DD-r2SCANH with spin-orbit coupling run on orthorhombic MgO₂Zn (space group Cmmm, orthorhombic) finished: offset of the lowest direct gap above the band gap computed with DD-r²SCANH = 0.00 eV